DFT results

| formula | symmetry | case | theory | remark | result |
|---|---|---|---|---|---|
| rhombohedral Mg2Ni3In | R-3m | - | r²SCAN | - | atomic volume 15 Å3/atom |
| tetragonal SrIrFeGe2 | I-4m2 | - | HSE06 | - | atomic volume 19 Å3/atom |
| cubic Mg4Sc3Ag | Im-3m | - | PBEsol | - | electronic DOS in a window of about ±0.4 eV centered on the Fermi energy 0.896 states/eV per atom; G_H 28.59 GPa; E_VRH 72.66 GPa; largest normal-mode wavenumber at the simulation cell's Brillouin-zone center 281.5 1/cm; Voigt-Reuss-Hill Poisson ratio ν_VRH 0.271 |
| tetragonal Co4Ga3Ge | P4/mmm | +1% uniaxial deformation along [110] | HSE12s | - | atomic volume 15 Å3/atom |
| tetragonal Na2AgAsTe4 | I-4 | - | r²SCAN | - | calculated band-gap energy 0.6 eV |
| monoclinic magnesium metavanadate | C2/m | -0.8% (001) biaxial strain | HSE06 | doubtful: this method may have relaxed the cell to another structure than the given one | calculated band-gap energy 4.2 eV |
| trigonal InAl5Sb6 | P3m1 | - | HSE06 | - | atomic volume 30 Å3/atom |
| tetragonal CuHf2As3 | P-4m2 | - | HSE06 | - | bulk modulus B 123 GPa |
| hexagonal Nb4WCN4 | P-6m2 | - | PBEsol | - | bulk modulus B 339 GPa |
| orthorhombic Cs3TaO2S2 | Imm2 | - | PBEsol | doubtful | hole conductivity effective mass (directional harmonic mean) 2.807 m_0 |
| orthorhombic Cs2MgI3Cl | Immm | - | PBEsol | - | isotropic aggregate V_S 1.169 km/s; Debye temperature from elastic constants 114.2 K |
| hexagonal LaCu2Sn3 | P6/mmm | - | SG4 | - | wavenumber of the lowest-lying optical phonon at the Brillouin zone centre (negative if imaginary) -33.34 1/cm |
| tetragonal V2Co3Al | P4/mmm | - | r²SCAN | - | electronic DOS in a window of about ±0.2 eV centered on the Fermi energy 0.477 states/eV per atom; near-E_F spin polarization 86.55 %; largest local spin magnetic moment μ_spin 1.535 Bohr magnetons |
| monoclinic tetraarsenic pentasulfide | P2_1/m | 4 GPa | r²SCAN+D3(BJ) | - | calculated band-gap energy 1.5 eV |
| monoclinic Al4SiGe3P4 | Cm | +2% (001) biaxial strain | r²SCAN | - | wavenumber of the lowest-lying optical phonon at the Brillouin zone centre (negative if imaginary) 75.89 1/cm |
| orthorhombic TiVGe4 | F222 | - | r²SCAN | - | electron-phonon coupling constant λ 0.365; conduction-electron mean free path at 300 K 7.973 nm |